Computed values

[r2SCAN+U] Na₅NiO₂(CO₃) (space group Pmm2): mean spins with what they induce (Ni) = 1 μB
[DFT (r2SCAN)] LiNiTc₂O₈ (space group P3̄m1): mean spins with what they induce (Ni) = 1 μB
[r2SCAN+U] vanadium(IV) oxide (space group Pnma): mean spins with what they induce (V) = 1 μB
[r2SCAN+rVV10] CuC2S2O6F6 (space group P-1): mean spins with what they induce (Cu) = 1 μB
[DFT (r2SCAN)] Zr2AgAl3 (space group R-3m): mean spins with what they induce (Zr) = 0.76 μB
[r2SCAN+rVV10] Cu(H2PO2)2 (space group P21/c): mean spins with what they induce (Cu) = 1 μB
[DFT (r2SCAN)] Prussian blue analogue CsMnCr(CN)₆: mean spins with what they induce (Mn) = 4.94 μB, mean spins with what they induce (Cr) = 2.94 μB
[r2SCAN+U+rVV10] CoMnO₄ (space group P2/m): mean spins with what they induce (Co) = 1 μB, mean spins with what they induce (Mn) = 3 μB